Computed values

[PET-MAD-S 1.6+D3(BJ) (machine-learned potential)] Al2TeS4 (C2/m), on the lattice of Ga2TeS4: minimum optical phonon frequency ω_min at the Γ point (imaginary modes negative) = 47.01 cm^-1
[HSE06 hybrid DFT] ruthenium monosilicide (Pnma): minimum optical phonon frequency ω_min at the Γ point (imaginary modes negative) = 124.7 cm^-1